Simulation summary

InGa2AlO6 [Cm, no. 8], (100) in-plane biaxial strain of +1.5%, no out-of-plane cell relaxation by PBE0@PBE -> computed smallest valence-to-conduction band gap at the same k-point 4.312 eV